Formula & Case & Functional & Remark & Arrhenius activation energy of the reaction from the adsorbed state (250 °C) [eV] & Log10 of the rate constant of the reaction from the adsorbed state in s⁻¹ (250 °C) & Log10 of the reverse rate constant in s⁻¹ (250 °C) & Log10 of the reaction probability per collision (250 °C) \\
\hline
a-SiO₂ with an OH site density of 4.1 sites/nm² & reaction O-H* + Hf(NMe2)4 → O-Hf(NMe2)3* + HNMe2 (Hf(NMe2)4 = tetrakis(dimethylamido)hafnium) at a full inhibitor layer of tris(dimethylamino)(methyl)silane (bound by SiMe(NMe2)3 + H* → SiC5H15N2* + C2H7N; 1.4 per nm²), 1.45 nm² cell, gas at 10 Pa & transition-state theory on HSE06-D3(BJ)//r²SCAN+rVV10 & not checked against measurements; one patch of a glass that a learned potential made; the slab has a lower form; with estimated vibrations & 0.65 & 3.3 & 5.8 & -7.3 \\